RPBE predicts that P substituting for Si at the (103)[010] symmetric tilt grain boundary in C11b MoSi2 (one solute atom per 0.99 nm²) (remark: not checked against measurements) has an energy change on moving the solute from a substitutional site in bulk MoSi$_2$ to the most stable segregation site of -0.03 eV.